DFT results

Si: the Si(001) surface with 1 N and 3 H added, structure e87e4b | PBEsol | energy relative to the starting structure -0.35 eV